Calculated properties

Crystal, Symmetry, Functional, Result
K2CuBr2Cl2, Fmmm, r2SCAN+U+rVV10, nearest-neighbour bond length d(Cu–Cl) 2.26 angstrom; nearest-neighbour bond length d(Cu–Br) 2.45 angstrom; nearest-neighbour bond length d(K–Cl) 3.16 angstrom
K2PaPuO6, P4/mmm, r2SCAN+U, nearest-neighbour bond length d(Pu–O) 2.12 angstrom; nearest-neighbour bond length d(Pa–O) 2.16 angstrom; nearest-neighbour bond length d(K–O) 2.99 angstrom
monoclinic AuBaN, C2/m, r2SCAN+rVV10, d_NN(N–N) 1.23 angstrom; d_NN(Au–Au) 2.71 angstrom; nearest-neighbour bond length d(Ba–N) 2.74 angstrom
LaPd2Bi, P63/mmc, r2SCAN, nearest-neighbour bond length d(Pd–Bi) 2.87 angstrom; nearest-neighbour bond length d(La–Pd) 3.12 angstrom
triclinic C11H15N3O4S, P-1, r2SCAN+rVV10, nearest-neighbour bond length d(C–H) 1.08 angstrom; nearest-neighbour bond length d(O–N) 1.23 angstrom; nearest-neighbour bond length d(C–N) 1.31 angstrom; d_NN(C–C) 1.38 angstrom; nearest-neighbour bond length d(O–S) 1.44 angstrom
AgCoF3, P-1, r2SCAN+U, nearest-neighbour bond length d(Co–F) 2.03 angstrom; nearest-neighbour bond length d(Ag–F) 2.39 angstrom
PdAuAl2, P4/mmm, r2SCAN, nearest-neighbour bond length d(Pd–Al) 2.65 angstrom; nearest-neighbour bond length d(Au–Al) 2.74 angstrom
Fr3KCl4, Cmmm, r2SCAN+rVV10, nearest-neighbour bond length d(K–Cl) 3.25 angstrom; nearest-neighbour bond length d(Fr–Cl) 3.45 angstrom